Simulation summary

crystal; symmetry; system; functional; atomic volume [Å^3/atom]
WSSe; P-6m2, hexagonal; ordered, space group P-6m2, 5% unlike pairs; PBE+D3(BJ); 18.6